* ordered NiPtSn0.5Si0.5 in No. 99: r2SCAN meta-GGA CIELAB lightness L* 77, CIE 1976 a* coordinate 2, b* value 6, chroma C* 6